Simulation summary

With DD-RSH-CAM, we obtain for an Al interstitial in cubic ZnTe (zinc telluride) [F-43m, no. 216] (remark: the guest may have taken a host atom's site; this charge state isn't settled) an Al–Te nearest-neighbour bond length for charge +2 of 2.63 angstrom and an Al–Zn nearest-neighbour bond length for charge +1 of 2.49 angstrom.